Calculated properties

formula  functional  dTS(Ir-C), breaking bond [Å]  magnitude of the imaginary vibrational wavenumber at the saddle point, slab kept rigid [cm⁻¹]  Bader charge on the adsorbate in the transition state (net) [e]  zero-point energy contribution to the forward activation barrier [eV]
elementary step Ir(CH2CCH2)* + * → Ir* + CH2CCH2* on Ir(111)  rev-vdW-DF2  2.68  95  -0.26  -0.01